[r2SCAN+rVV10 with HSE06 band edges] SnSe(100) [Pnma] with a hexagonal Co(10-10) overlayer (remark: this method failed a lab check: a barrier's change between two metals on one substrate): Schottky barrier Φ_n = -0.117 eV, Schottky barrier Φ_p = 1.10 eV
[r2SCAN with HSE06 band edges] Hf on ZnS(001) (remark: this method failed a lab check: a barrier's change between two contacts on one III–V crystal; this method failed a lab check: a barrier's change between two nitrides or other such compounds on Si or Ge): Schottky barrier Φ_n = 1.15 eV, Schottky barrier Φ_p = 2.21 eV
[r2SCAN+rVV10 with HSE06 band edges] Fm-3m Co2FeAl(100) on Pm-3m KMgF3(100) (remark: this method failed a lab check: a barrier's change between two metals on one substrate): Schottky barrier Φ_n = 3.20 eV, Schottky barrier Φ_p = 6.60 eV
[r2SCAN+rVV10 with HSE06 band edges] Sc2Si2O7(110) with a Cu(111) overlayer (remark: this method failed a lab check: a barrier's change between two metals on one substrate): Schottky barrier Φ_n = 1.83 eV, Schottky barrier Φ_p = 4.56 eV
[r2SCAN+rVV10 with HSE06 band edges] TiAl(101) on YAlO3(001) (orthorhombic perovskite structure): Schottky barrier Φ_n = 3.14 eV
[r2SCAN+rVV10 with HSE06 band edges] SrTiO3(100) with a FePt(001) overlayer (remark: this method failed a lab check: a barrier's change between two metals on one substrate): Schottky barrier Φ_n = 0.722 eV, Schottky barrier Φ_p = 2.61 eV
[r2SCAN with HSE06 band edges] NbSi2 on CdS(10-10) (remark: this method failed a lab check: a barrier's change between two contacts on one III–V crystal; this method failed a lab check: a barrier's change between two nitrides or other such compounds on Si or Ge): Schottky barrier Φ_n = 0.0714 eV, Schottky barrier Φ_p = 2.09 eV
[r2SCAN with HSE06 band edges] Pb contact on Ge(110): Schottky barrier Φ_n = 0.692 eV, Schottky barrier Φ_p = -0.0392 eV [expt.: Pb on Ge: Schottky barrier for electrons = 0.38 eV (300 K, n-type; average where reported values spread)]
[r2SCAN+rVV10 with HSE06 band edges] Ag(111)/TiO2(101) (anatase structure) stack: Schottky barrier Φ_n = 0.201 eV [expt.: Ag on TiO2: Schottky barrier for electrons = 0.9 eV (film, approximate, after annealing in air at 250 C, I-V)]
[r2SCAN+rVV10 with HSE06 band edges] phosphorene monolayer contacted by Ru(0001) (remark: the sheet didn't stay whole; this method failed a lab check: a barrier's change between two contacts, against spectra): Schottky barrier Φ_n = 0.574 eV, Schottky barrier Φ_p = 0.943 eV
[r2SCAN+rVV10 with HSE06 band edges] InF3(10-14) with a hexagonal Co(10-10) overlayer, coincidence cell 2 (remark: this method failed a lab check: a barrier's change between two metals on one substrate): Schottky barrier Φ_n = 1.66 eV, Schottky barrier Φ_p = 4.78 eV
[r2SCAN+rVV10 with HSE06 band edges] P63/mmc Ti2GaN(0001) on F-43m ZnS(110) (remark: this method failed a lab check: a barrier's change between two metals on one substrate): Schottky barrier Φ_n = 0.662 eV, Schottky barrier Φ_p = 2.74 eV
[r2SCAN+rVV10 with HSE06 band edges] SrTiO3(100) with a MnAs(10-10) overlayer, coincidence cell 2 (remark: this method failed a lab check: a barrier's change between two metals on one substrate): Schottky barrier Φ_n = 0.495 eV, Schottky barrier Φ_p = 2.84 eV
[r2SCAN+rVV10 with HSE06 band edges] Rh(001)/La2SiO5(100) (X1 oxyorthosilicate type) stack: Schottky barrier Φ_n = 2.96 eV
[r2SCAN with HSE06 band edges] MoSi2 on In2AsP(110) (remark: this method failed a lab check: a barrier's change between two contacts on one III–V crystal; this method failed a lab check: a barrier's change between two nitrides or other such compounds on Si or Ge): Schottky barrier Φ_n = -0.206 eV, Schottky barrier Φ_p = 0.957 eV
[r2SCAN+rVV10 with HSE06 band edges] BaB2Se6(001) with a TaC(100) overlayer (remark: this method failed a lab check: a barrier's change between two metals on one substrate): Schottky barrier Φ_n = 0.519 eV, Schottky barrier Φ_p = 2.07 eV
[r2SCAN with HSE06 band edges] ZrSi2 contact on ZnS(110) (remark: this method failed a lab check: a barrier's change between two contacts on one III–V crystal; this method failed a lab check: a barrier's change between two nitrides or other such compounds on Si or Ge): Schottky barrier Φ_n = 1.16 eV, Schottky barrier Φ_p = 2.19 eV
[r2SCAN+rVV10 with HSE06 band edges] R-3m Bi(0001) on P2/c LuTaO4(010) (remark: this method failed a lab check: a barrier's change between two metals on one substrate): Schottky barrier Φ_n = 1.03 eV, Schottky barrier Φ_p = 4.67 eV
[r2SCAN+rVV10 with HSE06 band edges] KYS2(10-14) with a Ti3Al(10-10) overlayer (remark: this method failed a lab check: a barrier's change between two metals on one substrate): Schottky barrier Φ_n = 0.416 eV, Schottky barrier Φ_p = 2.84 eV
[r2SCAN+rVV10 with HSE06 band edges] Bi2MgO6(101) with a PdCoO2(0001) overlayer (remark: this method failed a lab check: a barrier's change between two metals on one substrate): Schottky barrier Φ_n = -0.542 eV, Schottky barrier Φ_p = 1.61 eV
[r2SCAN+rVV10 with HSE06 band edges] SrHfO3(010) with a Mo2N(001) overlayer (remark: this method failed a lab check: a barrier's change between two metals on one substrate): Schottky barrier Φ_n = 1.72 eV, Schottky barrier Φ_p = 4.02 eV
[r2SCAN+rVV10 with HSE06 band edges] AlInAs2(001) [zincblende (100)] with a TiN(100) overlayer (remark: this method failed a lab check: a barrier's change between two metals on one substrate): Schottky barrier Φ_n = 0.668 eV, Schottky barrier Φ_p = 0.730 eV
[r2SCAN+rVV10 with HSE06 band edges] LiF(100) with a LaGa2(10-12) overlayer (remark: this method failed a lab check: a barrier's change between two metals on one substrate): Schottky barrier Φ_n = 4.47 eV, Schottky barrier Φ_p = 7.38 eV
[r2SCAN+rVV10 with HSE06 band edges] CaS(100) with a HfSiS(001) overlayer (remark: this method failed a lab check: a barrier's change between two metals on one substrate): Schottky barrier Φ_n = 2.61 eV, Schottky barrier Φ_p = 0.783 eV
[r2SCAN+rVV10 with HSE06 band edges] CaO(100) with an YSb(100) overlayer, coincidence cell 2 (remark: this method failed a lab check: a barrier's change between two metals on one substrate): Schottky barrier Φ_n = 2.34 eV, Schottky barrier Φ_p = 2.98 eV
[r2SCAN+rVV10 with HSE06 band edges] Al(111)/YAlO3(001) (orthorhombic perovskite type) stack: Schottky barrier Φ_n = 2.82 eV
[r2SCAN+rVV10 with HSE06 band edges] Ca3GeO(110) with a ZrTe(11-20) overlayer (remark: this method failed a lab check: a barrier's change between two metals on one substrate): Schottky barrier Φ_n = 0.399 eV, Schottky barrier Φ_p = 0.211 eV
[r2SCAN+rVV10 with HSE06 band edges] Nb(110)/HfO2(−111) (baddeleyite structure) stack: Schottky barrier Φ_n = 1.66 eV
[r2SCAN+rVV10 with HSE06 band edges] 4H SiC(10-10) with an Al(100) overlayer (remark: this method failed a lab check: a barrier's change between two metals on one substrate): Schottky barrier Φ_n = 1.62 eV, Schottky barrier Φ_p = 1.52 eV
[r2SCAN+rVV10 with HSE06 band edges] Cmcm V2B3(010) on Pmc21 AlGaN2(010) [wurtzite (10-10)] (remark: this method failed a lab check: a barrier's change between two metals on one substrate): Schottky barrier Φ_n = 1.92 eV, Schottky barrier Φ_p = 2.47 eV
[r2SCAN+rVV10 with HSE06 band edges] TiO2(110) [P42/mnm] with a RuO2(110) overlayer (remark: this method failed a lab check: a barrier's change between two metals on one substrate): Schottky barrier Φ_n = 1.67 eV, Schottky barrier Φ_p = 1.71 eV
[r2SCAN+rVV10 with HSE06 band edges] ZnTe(110) with a CrO2(110) overlayer (remark: this method failed a lab check: a barrier's change between two metals on one substrate): Schottky barrier Φ_n = 2.10 eV, Schottky barrier Φ_p = -0.0614 eV